DFT results

PBEsol on r²SCAN geometries gives Pd migration by the interstitial mechanism in NiSi2 (Fm-3m) (remark: not checked against measurements) a migration energy for three-dimensional diffusion of 1.56 eV and a formation energy of the highest transition state for Pd migration, referenced to bulk Pd of 2.86 eV.